| Compound | Space group | Case | Method | Remark | Result |
|---|---|---|---|---|---|
| LiCdIn2 | F-43m | on the lattice of LiMgIn2 | DFT (LDA) | doubtful | near-Fermi-level density of states (DOS, window half-width ≈ 0.2 eV) 0.461 states/eV per atom; ⟨vF⟩ 10.02 10⁵ m/s |
| Zr3NbC4 | Pm-3m | - | optB88-vdW | - | near-Fermi-level density of states (DOS, window half-width ≈ 0.2 eV) 0.232 states/eV per atom |
| Sn2CuAu | #164 | ε_[0001] = -1.2%, uniaxial | TPSS | - | near-Fermi-level density of states (DOS, window half-width ≈ 0.2 eV) 0.315 states/eV per atom; ⟨vF⟩ 11.61 10⁵ m/s |
| Sn2NF4Cl | #47 | - | DFT (LDA) | - | near-Fermi-level density of states (DOS, window half-width ≈ 0.2 eV) 0.649 states/eV per atom; G_VRH 30.61 GPa; polycrystalline Young's modulus (Hill) 80.50 GPa |
| Mn3Ba2As2O2 | #119 | ε_[110] = -2%, uniaxial | revPBE | - | near-Fermi-level density of states (DOS, window half-width ≈ 0.2 eV) 0.352 states/eV per atom; highest spin magnetic moment among all atomic sites 3.933 μB |
| PtPdSi2 | Pmc21 | - | DFT (PBE) | - | near-Fermi-level density of states (DOS, window half-width ≈ 0.2 eV) 0.249 states/eV per atom |
| Ti2PtSe2Te4 | P3m1 | -4.5% uniaxial strain along [11-20], other dimensions held | rev-vdW-DF2 | doubtful: the k-mesh, or the interpolation on it, may be too coarse | near-Fermi-level density of states (DOS, window half-width ≈ 0.2 eV) 0.513 states/eV per atom |
| SnNiCoSi | #99 | -1.5% (001) biaxial strain | DFT (LDA) | doubtful | near-Fermi-level density of states (DOS, window half-width ≈ 0.2 eV) 0.523 states/eV per atom |